First-principles data

Task: estimate the HSE06@PBE result for a sheet of GeBi2Te4 (two layers, parallel, Te over Bi).
Answer: theoretical smallest valence-to-conduction band gap at the same k-point 1.082 eV

Q: What does DFT-HSE06 give for a sheet of GeBrI (two layers, turned 180°, I over Ge)?
A: The theoretical smallest valence-to-conduction band gap at the same k-point is 2.975 eV.

Task: estimate the DFT-HSE06 result for an ultrathin sheet of GaSe.
Answer: theoretical smallest valence-to-conduction band gap at the same k-point 3.104 eV

Task: estimate the PBE+D3(BJ) result for an ultrathin sheet of Bi₂Se₂Te (2L, parallel orientation, Se eclipsing Se).
Answer: theoretical smallest valence-to-conduction band gap at the same k-point 1.041 eV

Task: estimate the HSEsol result for an ultrathin sheet of SnO₂.
Answer: theoretical smallest valence-to-conduction band gap at the same k-point 4.736 eV

Task: estimate the DFT-HSE06 result for an ultrathin sheet of Y₂Te₂Se (2L, parallel orientation, Te eclipsing Te).
Answer: theoretical smallest valence-to-conduction band gap at the same k-point 1.938 eV

Task: estimate the PBE+D3(BJ) result for an ultrathin sheet of MoS₂ (2L, θ = 180°, S atop S).
Answer: theoretical smallest valence-to-conduction band gap at the same k-point 1.772 eV

Task: estimate the HSE06@PBE result for a sheet of MoSe2 (two layers, turned 180°, Se over Mo).
Answer: theoretical smallest valence-to-conduction band gap at the same k-point 2.115 eV

Q: What does SCAN give for an ultrathin sheet of WS₂ (parallel-stacked bilayer, S on top of W)?
A: The theoretical smallest valence-to-conduction band gap at the same k-point is 1.867 eV.

Task: estimate the PBE0@PBE result for a sheet of SnSSe (two layers, turned 180°, Se over Se).
Answer: theoretical smallest valence-to-conduction band gap at the same k-point 2.628 eV

Q: What does LDA (VWN) give for a sheet of CdCl2 (two layers, parallel, Cl over Cl)?
A: The theoretical smallest valence-to-conduction band gap at the same k-point is 3.509 eV.

Q: What does HSE06@PBE give for an ultrathin sheet of MoTe₂ (2L, θ = 180°, Te atop Te) (remark: doubtful: the step to a band edge, which was taken from another method's bands, may not hold here)?
A: The theoretical smallest valence-to-conduction band gap at the same k-point is 1.652 eV.

Task: estimate the DFT (LDA) result for an ultrathin sheet of InTe (bilayer, parallel stacking, Te above a hollow site).
Answer: theoretical smallest valence-to-conduction band gap at the same k-point 0.939 eV

Q: What does PBE+D3(BJ) give for an ultrathin sheet of InGaSSe (parallel-stacked bilayer, Se on top of In)?
A: The theoretical smallest valence-to-conduction band gap at the same k-point is 1.312 eV.

Task: estimate the DFT-r2SCAN result for a sheet of Ga2SeS.
Answer: theoretical smallest valence-to-conduction band gap at the same k-point 2.808 eV

Q: What does GLLB-SC give for an ultrathin sheet of CdBr₂ (2L, θ = 180°, Br atop Br)?
A: The theoretical smallest valence-to-conduction band gap at the same k-point is 5.333 eV.